First-principles data

Within PBE0-D3(BJ)//ωB97X-D3(BJ), the gas-phase dissociative ionization e⁻ + dmap → (CH3)2NCH2CHO + CH3⁺ + 2 e⁻ (parent molecule: 1-dimethylamino-2-propoxyl radical) (remark: not checked against measurements) is found to have a thermodynamic threshold (T = 0 K) of 10.63 eV.